Simulation summary

- Ti3N4 (Pnma): hybrid DFT (HSE06) theoretical energy gap 0.94 eV [observed: Ti3N4 (phase not stated): optical gap = 0.93 eV]
- YCuIn5 (P4/mmm): hybrid DFT (HSE06) min. optical phonon freq. at Γ (imag. as negative) 63.92 cm^-1